At the DFT-r2SCAN level, Ga3ZnIr2Ca2 [Cm] shows an imaginary part of the dielectric constant due to interband transitions at 3 eV of 9.2 and an imaginary part of the dielectric constant due to interband transitions at 5 eV of 4.6.

According to DFT-HSE06, ErPS4 [I4_1/acd] (remark: 4f levels left out) has a theoretical smallest direct band-gap energy Eg,dir of 3.22 eV.

At the DFT-r2SCAN level, RuCoMg2As2 [Ibam] shows an avg. Bader charge (Mg) of 1.61 e, an avg. Bader charge (Co) of -0.20 e, an avg. Bader charge (Ru) of -0.71 e and an avg. Bader charge (As) of -1.15 e.

At the DFT-r2SCAN level, Y2Rh2Bi [P4/mbm] shows a V/N of 21.6 Å³/atom.